* α-cristobalite SiO2(101) slab with single (Q3) silanols at a coverage of 4.9 nm⁻², surface O atom (bonded to H, and to P of the adsorbate; accepting an H bond from O, donating an H bond to O; 1.4 Å above the adsorbate-free surface's top heavy atom) beside reacted PF5 (split into F4HOP (with OH from the slab, with no bond to the surface) and F (on Si)), coverage 0.61 per nm²: r²SCAN+rVV10 (remark: other products may be lower) r(O-H) 0.99 Å, surface–adsorbate O–P bond length 1.57 Å, d(H···O) of the donated H-bond 1.69 Å, d(H···A) of the H-bond accepted from O 1.98 Å